Within r2SCAN+rVV10 with HSE06 band edges, HfO₂ (100) [Pca2₁]/GeSb₂Te₄ (0001) [R3̄m] is found to have a barrier height for holes going from HfO₂ to GeSb₂Te₄ of -3.25 eV.
InN (101̄0) [P6₃mc]/TmOI (001) [P4/nmm] was studied in r2SCAN+rVV10 with HSE06 band edges (remark: 4f levels left out), where its barrier height for holes going from InN to TmOI equals 1.28 eV and its barrier height for electrons going from TmOI to InN equals -2.05 eV.